When P2O2Se (space group I4/mmm) is calculated with r2SCAN meta-GGA, the calculated band gap is 0.00 eV.